Computed values

r2SCAN+rVV10 predicts that a polar o-phase (Pca21) HfO2 (111) film with 6 layers of metal ions and vacuum on both sides (c-axis polarization, per 45 Å² cell: 1 extra OH⁻ on the positive side, 1 extra H⁺ on the negative side) (remark: not checked against measurements; sensitive to the arrangement of H; the k-mesh can miss a band edge) has an ionisation energy (polarization's positive face) of 6.52 eV, an ionisation energy (polarization's negative face) of 5.96 eV, an electron affinity (polarization's positive face) of 2.12 eV, an electron affinity (polarization's negative face) of 1.56 eV and a calculated band gap (counting any surface states) of 4.40 eV.
r2SCAN+rVV10 predicts that a P-3m1 hexagonal La2O3 (0001) film, free-standing, 8 cation layers (indices based on a 3.9 × 3.9 × 6.1 Å unit cell, bare surfaces) (remark: the same calculation in HSE06 missed its lab check; the k-mesh can miss a band edge) has an ionisation energy (from the bulk band edge, mean of both faces) of 5.66 eV.
one-shot HSE06 on r2SCAN+rVV10 orbitals and geometries gives a Pbcn GeO2 (001) slab model (α-PbO2 prototype, 8 cation layers, no substrate) (indices based on a 4.3 × 5.3 × 4.8 Å unit cell, bare surfaces) (remark: this method missed its lab check; the k-mesh can miss a band edge) an ionisation energy (from the bulk band edge, mean of both faces) of 9.93 eV.
r2SCAN+rVV10 gives an unsupported 6-cation-layer ZrO2 (-111) slab cleaved from the monoclinic P21/c phase (bare, doped with 1 Nb for Zr and 1 N for O per 44 Å² cell, dopants in the middle layers) (remark: not checked against measurements; the k-mesh can miss a band edge) an ionisation energy (face with the higher vacuum level) of 6.85 eV, an ionisation energy (face with the lower vacuum level) of 6.79 eV, an electron affinity (face with the higher vacuum level) of 3.35 eV, an electron affinity (face with the lower vacuum level) of 3.29 eV and a calculated band gap (counting any surface states) of 3.49 eV.
r2SCAN+rVV10 predicts that a free-standing (-111) film of 6 cation layers cut from monoclinic (P21/c) Hf0.5Zr0.5O2 (Hf and Zr in alternate planes, bare, doped with 1 Zn for Hf and 1 O vacancy per 44 Å² cell, dopants in the second cation layer) (remark: not checked against measurements; the k-mesh can miss a band edge) has an ionisation energy (face near the dopants) of 6.74 eV, an ionisation energy (far face) of 6.82 eV, an electron affinity (face near the dopants) of 2.72 eV, an electron affinity (far face) of 2.79 eV and a calculated band gap (counting any surface states) of 4.02 eV.
one-shot HSE06 on r2SCAN+rVV10 orbitals and geometries gives a polar o-phase (Pca21) ZrO2 (001) film with 6 layers of metal ions and vacuum on both sides (polarization axis c, 1×2 in-plane supercell with 2 OH⁻ bound to the positively poled face and 2 H⁺ to the negatively poled face, 1 Sn replacing Zr per 53 Å² in the latter's outermost cation layer) (remark: not checked against measurements; sensitive to the arrangement of H; the k-mesh can miss a band edge) an ionisation energy (polarization's positive face) of 7.56 eV, an ionisation energy (polarization's negative face) of 6.65 eV, an electron affinity (polarization's positive face) of 2.95 eV, an electron affinity (polarization's negative face) of 2.04 eV and a calculated band gap (counting any surface states) of 4.62 eV.
one-shot HSE06 on r2SCAN+rVV10 orbitals and geometries predicts that an unsupported 6-cation-layer ZrO2 (111) slab cleaved from the monoclinic P21/c phase (2 Zr replaced by La in the middle of the film, with 1 O vacancy, per 49 Å² cell, no adsorbates) (remark: not checked against measurements; the k-mesh can miss a band edge) has an ionisation energy (face with the higher vacuum level) of 7.84 eV, an ionisation energy (face with the lower vacuum level) of 7.38 eV, an electron affinity (face with the higher vacuum level) of 2.89 eV, an electron affinity (face with the lower vacuum level) of 2.43 eV and a calculated band gap (counting any surface states) of 4.95 eV.
r2SCAN+rVV10 predicts that a substrate-free Hf0.5Zr0.5O2 film 6 cation layers thick, cut parallel to the (101) plane of the tetragonal P42/nmc crystal (indexed on a 3.6 × 3.6 × 5.2 Å cell, Hf and Zr in alternate planes, with 2 H2O taken up on each face, doped with 1 Ti for Hf per 45 Å² cell, dopants in the middle layers) (remark: not checked against measurements; the doped film is only metastable; sensitive to the arrangement of H; the k-mesh can miss a band edge) has an ionisation energy (face with the higher vacuum level before doping) of 6.89 eV, an ionisation energy (face with the lower vacuum level before doping) of 6.61 eV, an electron affinity (face with the higher vacuum level before doping) of 3.47 eV, an electron affinity (face with the lower vacuum level before doping) of 3.19 eV and a calculated band gap (counting any surface states) of 3.42 eV.
r2SCAN+rVV10 gives an unsupported 6-cation-layer HfO2 (-111) slab cleaved from the monoclinic P21/c phase ((2×1) slab cell, clean, 2 Y-for-Hf substitution and 1 V_O per 87 Å² surface unit cell, dopants in the surface cation plane) (remark: not checked against measurements; the k-mesh can miss a band edge) an ionisation energy (face near the dopants) of 6.31 eV, an ionisation energy (far face) of 6.85 eV, an electron affinity (face near the dopants) of 2.12 eV, an electron affinity (far face) of 2.66 eV and a calculated band gap (counting any surface states) of 4.19 eV.
r2SCAN+rVV10 predicts that an unsupported 6-cation-layer HfO2 (111) slab cleaved from the monoclinic P21/c phase (2 Hf replaced by Al in the middle of the film, with 1 O vacancy, per 49 Å² cell, no adsorbates) (remark: not checked against measurements; the k-mesh can miss a band edge) has an ionisation energy (face with the higher vacuum level) of 7.18 eV, an ionisation energy (face with the lower vacuum level) of 6.70 eV, an electron affinity (face with the higher vacuum level) of 2.97 eV, an electron affinity (face with the lower vacuum level) of 2.49 eV and a calculated band gap (counting any surface states) of 4.21 eV.
one-shot HSE06 on r2SCAN+rVV10 orbitals and geometries gives a free-standing (-111) film of 6 cation layers cut from monoclinic (P21/c) ZrO2 (bare, doped with 1 N for O and 1 F for O per 44 Å² cell, dopants in the outermost cation layer) (remark: not checked against measurements; the k-mesh can miss a band edge) an ionisation energy (face near the dopants) of 7.15 eV, an ionisation energy (far face) of 7.45 eV, an electron affinity (face near the dopants) of 2.22 eV, an electron affinity (far face) of 2.52 eV and a calculated band gap (counting any surface states) of 4.93 eV.
one-shot HSE06 on r2SCAN+rVV10 orbitals and geometries predicts that an unsupported (0001) nanosheet of 7 cation layers taken from the wurtzite polymorph of AlN (P6_3mc) (2×2 supercell, 3 × (OH⁻ on the +P face, H⁺ on the −P face), 1 In_Al per 33 Å² cell in the outermost +P cation layer) (remark: not checked against measurements; sensitive to the arrangement of H; the k-mesh can miss a band edge) has an ionisation energy (polarization's positive face) of 5.30 eV, an ionisation energy (polarization's negative face) of 3.36 eV, an electron affinity (polarization's positive face) of 2.75 eV, an electron affinity (polarization's negative face) of 0.82 eV and a calculated band gap (counting any surface states) of 2.54 eV.
one-shot HSE06 on r2SCAN+rVV10 orbitals and geometries gives an unsupported 6-cation-layer ZrO2 (001) slab cleaved from the monoclinic P21/c phase ((2×1) slab cell, clean, 1 Ca-for-Zr substitution and 1 V_O per 54 Å² surface unit cell, dopants in the surface cation plane) (remark: not checked against measurements; the k-mesh can miss a band edge) an ionisation energy (face near the dopants) of 7.29 eV, an ionisation energy (far face) of 8.75 eV, an electron affinity (face near the dopants) of 2.05 eV, an electron affinity (far face) of 3.51 eV and a calculated band gap (counting any surface states) of 5.24 eV.
one-shot HSE06 on r2SCAN+rVV10 orbitals and geometries gives a freestanding (111)-oriented cubic fluorite CeO2 (Fm-3m) film 5 cation layers thick (2 F in place of one O, substitution density 3 per 51 Å² on each surface) (remark: not checked against measurements; the k-mesh can miss a band edge) an ionisation energy (mean of both faces) of 8.26 eV.
r2SCAN+rVV10 gives an unsupported 8-cation-layer Hf0.5Zr0.5O2 (110) slab cleaved from the monoclinic P21/c phase (Hf/Zr in alternate layers, double-sided adsorption, 3 NH3 per side, cell area 38 Å²) (remark: the same calculation in HSE06 missed its lab check; some molecules are loosely bound and turn easily; sensitive to the arrangement of H; the k-mesh can miss a band edge) an ionisation energy (from the bulk band edge, face with the higher vacuum level) of 5.54 eV and an ionisation energy (from the bulk band edge, face with the lower vacuum level) of 5.49 eV.
one-shot HSE06 on r2SCAN+rVV10 orbitals and geometries predicts that a free-standing (111) film of 6 cation layers cut from polar orthorhombic (Pca21) HfO2 (polar axis c, with 1 × (OH⁻ added on the positive face and H⁺ added on the negative face), doped with 1 La for Hf and 1 interstitial H per 45 Å² cell, dopants in the outermost cation layer at the polarization's positive face) (remark: not checked against measurements; includes a lasting rearrangement of the host; sensitive to the arrangement of H; the k-mesh can miss a band edge) has an ionisation energy (polarization's positive face) of 6.87 eV, an ionisation energy (polarization's negative face) of 7.05 eV, an electron affinity (polarization's positive face) of 0.89 eV, an electron affinity (polarization's negative face) of 1.07 eV and a calculated band gap (counting any surface states) of 5.98 eV.